- amorphous SiOₓ with x = 1.75 (modelled as Si40O70), reaction Si-O + HBr → Si-Br + H-O of one molecule with one Si-O bond, at one 1.64 Å bond picked for a low product, with the attacked Si bonded to 4 O, and the leaving O to 2 Si at an angle of 128° to the bond, before the molecule comes: r2SCAN+rVV10 (remark: the glass is a bond-switching model) q_Bader(attacked Si) 3.26 e, Bader charge q(O) of the leaving atom -1.64 e
- H-containing amorphous SiOCN (11 at.% H, simulated as Si40O40N18C10H14), reaction Si-O + HCl → Si-Cl + H-O of one molecule with one Si-O bond, bare-glass geometry at one representative 1.62 Å bond, attacked Si (3 O, 1 N), leaving O (2 Si, 120° to the bond): r2SCAN+rVV10 (remark: the glass is a bond-switching model) q_Bader(attacked Si) 3.21 e, Bader charge q(O) of the leaving atom -1.64 e
- amorphous hydrogenated silicon-rich nitride (SiN:H) with 13 atomic percent hydrogen (simulation cell Si52N56H16), reaction Si-H + H2 → Si-H + H2 of one molecule with one Si-H bond, at one 1.5 Å bond picked for a low transition state, with the attacked Si bonded to 1 H, 1 N and 2 Si, and the leaving H to 1 Si, with the molecule beside it, before it reacts: r2SCAN+rVV10 (remark: the glass is a bond-switching model) q_Bader(attacked Si) 1.36 e, Bader charge q(H) of the leaving atom -0.65 e, net atomic charge of the molecule's attacking H from Bader analysis -0.04 e, partial charge (Bader) on the transferred H -0.01 e
- fluorinated silica glass (SiOF) at 7 at.% F (simulated as Si36F8O68), reaction Si-O + HBr → Si-Br + H-O of one molecule with one Si-O bond, at one 1.62 Å bond picked for a low transition state, with the attacked Si bonded to 1 F and 3 O, and the leaving O to 2 Si at an angle of 133° to the bond, before the molecule comes: r2SCAN+rVV10 (remark: the glass is a bond-switching model) q_Bader(attacked Si) 3.27 e, Bader charge q(O) of the leaving atom -1.62 e
- amorphous SiC:H with a hydrogen content of 42 at.% (simulation cell Si40C44H60), reaction Si-C + H2S → Si-SH + H-C of one molecule with one Si-C bond, at one 1.86 Å bond picked as typical, with the attacked Si bonded to 1 H and 3 C, and the leaving C to 4 Si at angles of 95°, 104° and 109° to the bond, before the molecule comes: r2SCAN+rVV10 (remark: the glass is a bond-switching model) q_Bader(attacked Si) 2.76 e, Bader charge q(C) of the leaving atom -2.66 e
- organosilicate glass (SiCOH) with 25% of its bridges as Si-CH2-Si (Si32C16O48H32 model), reaction Si-C + CH3OH → Si-OCH3 + H-C of one molecule with one Si-C bond, post-reaction structure, single representative site, starting from Si-C length 1.86 Å, attacked Si coordination 2 O + 2 C, leaving C coordination 2 H + 2 Si, angles at C of 108, 110 and 118 deg to the bond: r2SCAN+rVV10 (remark: the glass is a bond-switching model) q_Bader(attacked Si) 3.14 e, Bader charge q(C) of the leaving atom -0.75 e, Bader charge of the molecule-derived O -1.40 e, partial charge (Bader) on the transferred H 0.01 e
- SiO2 glass of ordinary density modelled by the bond-switching method, reaction Si-O + HCl → Si-Cl + H-O of one molecule with one Si-O bond, at a single Si–O bond (length 1.63 Å) picked for a low-lying product, the Si attacked having 4 O bonded and the O leaving having 2 Si, angled 130° to the bond, TS: r2SCAN+rVV10 (remark: the glass is a bond-switching model) q_Bader(attacked Si) 3.22 e, Bader charge q(O) of the leaving atom -1.57 e, Bader charge of the molecule-derived Cl -0.68 e, partial charge (Bader) on the transferred H 0.64 e
- Hf2Si2O5N2 in non-crystalline form, reaction Si-N + H2 → Si-H + H-N of one molecule with one Si-N bond, at one 1.69 Å bond picked as typical, with the attacked Si bonded to 2 O and 2 N, and the leaving N to 3 Si at angles of 120° and 151° to the bond, before the molecule comes: r2SCAN+rVV10 (remark: a learned potential made the glass) q_Bader(attacked Si) 3.16 e, Bader charge q(N) of the leaving atom -2.32 e
- a-Si:H (10% H, H12Si108 cell), reaction Si-H + HBr → Si-Br + H2 of one molecule with one Si-H bond, at one 1.5 Å bond picked for a low product, with the attacked Si bonded to 1 H and 3 Si, and the leaving H to 1 Si, in the product: r2SCAN+rVV10 (remark: a learned potential made the glass) q_Bader(attacked Si) 0.44 e, Bader charge of the molecule-derived Br -0.67 e